Computed values

WC run on CdVO3 (space group Cmcm) finished: largest on-site spin moment = 0.682 μB